According to r²SCAN+SOC, holes in ZnTaO₃ (#2) has a maximum power factor divided by relaxation time at room temperature of 11 ×10¹⁰ W/(m K² s), a maximum power factor divided by relaxation time at 600 K of 24 ×10¹⁰ W/(m K² s) and a maximum power factor divided by relaxation time at 900 K of 39 ×10¹⁰ W/(m K² s).
At the r²SCAN+SOC level, conduction electrons in HfSnSi₂O₇ (#5) shows a maximum power factor divided by relaxation time at room temperature of 5.9 ×10¹⁰ W/(m K² s), a maximum power factor divided by relaxation time at 600 K of 16 ×10¹⁰ W/(m K² s) and a maximum power factor divided by relaxation time at 900 K of 25 ×10¹⁰ W/(m K² s).
At the r²SCAN+SOC level, holes in huntite-type yttrium gallium borate (remark: The holes are so heavy that they may hop rather than move in bands, which the calculation assumes) shows a maximum power factor divided by relaxation time at room temperature of 13 ×10¹⁰ W/(m K² s), a maximum power factor divided by relaxation time at 600 K of 15 ×10¹⁰ W/(m K² s) and a maximum power factor divided by relaxation time at 900 K of 15 ×10¹⁰ W/(m K² s).
According to r²SCAN+SOC, holes in YAgSeS (#4) has a maximum S²σ/τ at 600 K for abs(S) ≥ 100 μV/K of 8.4 ×10¹⁰ W/(m K² s).
At the HSE06+SOC level, electrons in Ag2HgI4 (I-4) shows a maximum power factor divided by relaxation time at room temperature of 3.2 ×10¹⁰ W/(m K² s), a maximum power factor divided by relaxation time at 600 K of 8.8 ×10¹⁰ W/(m K² s) and a maximum power factor divided by relaxation time at 900 K of 14 ×10¹⁰ W/(m K² s).
At the HSE06+SOC level, holes in CaAlO(BO3) (Ccc2) (remark: The holes are so heavy that they may hop rather than move in bands, which the calculation assumes) shows a maximum power factor divided by relaxation time at room temperature of 4.0 ×10¹⁰ W/(m K² s), a maximum power factor divided by relaxation time at 600 K of 6.2 ×10¹⁰ W/(m K² s) and a maximum power factor divided by relaxation time at 900 K of 7.1 ×10¹⁰ W/(m K² s).
According to HSE06+SOC, conduction electrons in Ba₃LaIrO₆ (#167) has a maximum power factor divided by relaxation time at room temperature of 8.0 ×10¹⁰ W/(m K² s), a maximum power factor divided by relaxation time at 600 K of 19 ×10¹⁰ W/(m K² s) and a maximum power factor divided by relaxation time at 900 K of 28 ×10¹⁰ W/(m K² s).
According to HSE06+SOC, holes in Ca₂N₂F (#15) has a maximum power factor divided by relaxation time at room temperature of 0.0016 ×10¹⁰ W/(m K² s), a maximum power factor divided by relaxation time at 600 K of 0.012 ×10¹⁰ W/(m K² s) and a maximum power factor divided by relaxation time at 900 K of 0.054 ×10¹⁰ W/(m K² s).
According to r²SCAN+SOC, holes in Y4N2SeS2 (C2/m) has a maximum power factor divided by relaxation time at room temperature of 6.4 ×10¹⁰ W/(m K² s), a maximum power factor divided by relaxation time at 600 K of 17 ×10¹⁰ W/(m K² s) and a maximum power factor divided by relaxation time at 900 K of 26 ×10¹⁰ W/(m K² s).
At the r²SCAN+SOC level, holes in AgAuTeSe3 (P21/m) (remark: The undoped crystal's own electrons and holes change the coefficient by 10 μV/K or more up to 10¹⁹ per cm³ at 300 K, up to 10²⁰ at 600 K and up to 10²⁰ at 900 K, and the second set's often at heavier doping and lower temperature too. Those values hang on the overlap, and on giving electrons and holes the same relaxation time. r2SCAN can close a real gap. HSE06 gives these bands a gap of 0.28 eV) shows a maximum S²σ/τ at room temperature for abs(S) ≥ 100 μV/K of 4.1 ×10¹⁰ W/(m K² s), a maximum S²σ/τ at 600 K for abs(S) ≥ 100 μV/K of 13 ×10¹⁰ W/(m K² s) and a maximum S²σ/τ at 900 K for abs(S) ≥ 100 μV/K of 25 ×10¹⁰ W/(m K² s).
According to HSE06+SOC, conduction electrons in Ba₂BiSbO₆ (#12) has a maximum power factor divided by relaxation time at room temperature of 9.7 ×10¹⁰ W/(m K² s), a maximum power factor divided by relaxation time at 600 K of 32 ×10¹⁰ W/(m K² s) and a maximum power factor divided by relaxation time at 900 K of 54 ×10¹⁰ W/(m K² s).
According to HSE06+SOC, conduction electrons in Sb₃AsS₆ (#26) has a maximum power factor divided by relaxation time at room temperature of 4.8 ×10¹⁰ W/(m K² s), a maximum power factor divided by relaxation time at 600 K of 12 ×10¹⁰ W/(m K² s) and a maximum power factor divided by relaxation time at 900 K of 19 ×10¹⁰ W/(m K² s).